Simulation summary

DyMgIn (#189) was studied in r2SCAN (remark: 4f moments left out), where its net spin moment equals 0.00 Bohr magnetons per atom.
Within r²SCAN+rVV10, Rb2HgS2 (#139) is found to have a net spin moment of 0.00 Bohr magnetons per atom.
Within r2SCAN, La3InS6 (#34) is found to have a net spin moment of 0.00 Bohr magnetons per atom.
Within r2SCAN, Ti2ZnC (#194) is found to have a net spin moment of 0.00 Bohr magnetons per atom.
Nb4ReOs3 (#229) was studied in PBE0, where its net spin moment equals 0.00 Bohr magnetons per atom.
SnGeO3 (#148) was studied in vdW-DF-cx, where its net spin moment equals 0.00 Bohr magnetons per atom.
Within r2SCAN, Na2Ba2TeF4 (#65) is found to have a net spin moment of 0.00 Bohr magnetons per atom.
K2OsONI5 (Pnma) was studied in r²SCAN+rVV10, where its net spin moment equals 0.00 Bohr magnetons per atom.